[r2SCAN meta-GGA] UTeO6 (R-3): density = 6.60 g/cm³, energy above competing phases = -21 meV/atom, cohesive energy = 5.19 eV/atom
[r2SCAN meta-GGA] VNiPt7 (P312): density = 18.57 g/cm³, energy above competing phases = 28 meV/atom, cohesive energy = 5.73 eV/atom, states at Fermi level = 1.01 per eV per atom
[r²SCAN+rVV10] Th2N2ICl (P4mm): density = 8.08 g/cm³, energy above competing phases = 25 meV/atom, cohesive energy = 6.44 eV/atom
[DFT (PBE)] Ce2Ir5B2 (R-3m): density = 15.14 g/cm³, energy above competing phases = -42 meV/atom, cohesive energy = 7.18 eV/atom, states at Fermi level = 0.83 per eV per atom
[r2SCAN meta-GGA] LaPd2B2C (I4/mmm): density = 7.93 g/cm³, energy above competing phases = 29 meV/atom, cohesive energy = 5.93 eV/atom, states at Fermi level = 0.32 per eV per atom
[r²SCAN+rVV10] YHTe (P-6m2): density = 6.22 g/cm³, energy above competing phases = -107 meV/atom, cohesive energy = 4.43 eV/atom
[r2SCAN meta-GGA] PrIr3B2 (P6/mmm): density = 14.85 g/cm³, energy above competing phases = 37 meV/atom, states at Fermi level = 0.40 per eV per atom
[DFT (PBE)] BaRh3B2 (P6/mmm): density = 9.08 g/cm³, energy above competing phases = 11 meV/atom, cohesive energy = 5.69 eV/atom, states at Fermi level = 0.30 per eV per atom
[rev-vdW-DF2] Pb7ZnI16 (Cm), spin-paired calculation: density = 5.79 g/cm³
[r²SCAN+rVV10] Ba2ThC6 (C2/c): density = 5.45 g/cm³, energy above competing phases = 20 meV/atom, cohesive energy = 6.54 eV/atom, states at Fermi level = 0.20 per eV per atom
[r2SCAN meta-GGA] LiNbO3-type MgTiO3: density = 3.92 g/cm³, energy above competing phases = 21 meV/atom, cohesive energy = 6.20 eV/atom; vs lab value: MgTiO3 (R-3): density 3.85 g/cm³
[r²SCAN+rVV10] KHTe (R3m): density = 3.09 g/cm³, energy above competing phases = 52 meV/atom, cohesive energy = 2.54 eV/atom
[DFT (PBE)] SrTaAsO6 (P312): density = 5.81 g/cm³, energy above competing phases = 55 meV/atom, cohesive energy = 5.83 eV/atom
[r²SCAN+rVV10] KAg2AcCl6 (P-1): density = 4.72 g/cm³, energy above competing phases = 33 meV/atom, cohesive energy = 3.80 eV/atom
[r²SCAN+rVV10] Li5Pb2Cl13 (P-1): density = 3.33 g/cm³, energy above competing phases = 57 meV/atom, cohesive energy = 3.05 eV/atom
[DFT (PBEsol)] LaCuSnSb (P4/nmm): density = 7.64 g/cm³, states at Fermi level = 0.47 per eV per atom